Computed values

When Mg2GeO4 (spinel, Fd-3m) is measured, the optical gap is 5.1 eV (film, spectroscopic ellipsometry).
Q: What does TASK give for Mg₂GeO₄ (magnesium orthogermanate) (space group #227)?
A: The theoretical width of the largest electronic gap close to EF is 5.272 eV and the theoretical occupied-unoccupied gap is 5.272 eV.

Experiment gives undoped Al2O3 (α (sapphire), R-3c) a band gap of 8.8 eV.
Q: What does DD-RSH-CAM give for substitutional Pt on the Al site in α-aluminum oxide (1 in 16) (remark: doubtful)?
A: The theoretical width of the largest electronic gap close to EF is 4.047 eV.